- ThFe₅ (space group P6/mmm, No. 191), (112̄0) facet: r2SCAN work function 3.71 eV
- Zr3TaN2 (space group Cmcm), (010) surface: r2SCAN work function 3.63 eV
- Al₂Zr₂Ti₂Se₄S₇ (space group P3̄m1, No. 164), (0001) facet: vdW-DF3-opt2 work function 7.39 eV
- Ti₄PbC₃ (space group R3̄m, No. 166), (0001) facet: r2SCAN work function 4.74 eV
- TaV₂ZnC₂ (space group P6₃/mmc, No. 194), (101̄0) facet: r2SCAN work function 3.77 eV
- Pd₂AuAl (space group P4/mbm, No. 127), (201) facet: r2SCAN work function 4.85 eV
- PdAl (space group P2₁3, No. 198), (210) facet: r2SCAN work function 4.50 eV
- WAl₃ (space group I4/mmm, No. 139), (112) facet: r2SCAN work function 4.50 eV
- CaTh2Ge2 (space group P4/mbm), (211) surface: r2SCAN work function 3.12 eV
- TiFeCo₂ (space group P4/mmm, No. 123), (211) facet: r2SCAN work function 4.08 eV
- LaB2C2 (space group P4/mbm), (001) surface: r2SCAN+rVV10 work function 2.64 eV
- TiNb2B4 (space group Immm), (010) surface: r2SCAN work function 4.04 eV
- Pt₅Si₄ (space group P2₁/m, No. 11), (113̄) facet: r2SCAN work function 4.95 eV
- NiCu₂Au₅ (space group Pbam, No. 55), (201) facet, spin-paired calculation: r2SCAN work function 5.10 eV
- Ba2Nb4O7 (space group I4/mmm), (001) surface: PBEsol work function 1.31 eV
- rhodium monogermanide (space group Pnma, No. 62), (101) facet: r2SCAN work function 4.85 eV
- Cu2Al3 (space group P-3m1), (01-12) surface: r2SCAN work function 4.59 eV
- trinickel boride (space group Pnma, No. 62), (001) facet, spin-paired calculation: r2SCAN+rVV10 work function 5.14 eV
- ZrGaGe₂ (space group Cmcm, No. 63), (131) facet: r2SCAN work function 4.25 eV
- CeNi₃ (space group P6₃/mmc, No. 194), (101̄3) facet, spin-paired calculation: r2SCAN+rVV10 work function 3.58 eV
- HfWC₂ (space group P6₃/mmc, No. 194), (101̄3) facet: r2SCAN work function 3.54 eV
- CdScHf₂N₂ (space group P6₃/mmc, No. 194), (101̄2) facet: LDA work function 3.74 eV
- Cu6Sn5 (space group C2/c), (11-1) surface: RPBE work function 4.13 eV
- NiPd3Be4 (space group P4/mmm), (111) surface, no spin: r2SCAN work function 4.91 eV